crystal	space group	theory	energy of formation [eV per atom]
Mg2RhAl	P63/mmc	PBEsol	-0.46